Computed values

tetragonal Hg3Ba5O (No. 140) was studied in r2SCAN+rVV10, where its B_0 equals 21 GPa.

hexagonal AlO (No. 194) was studied in DFT (r2SCAN), where its ρ_calc equals 2.89 g/cm3, its energy relative to the most stable decomposition products equals 303 meV per atom and its atomisation energy per atom equals 5.67 eV/atom.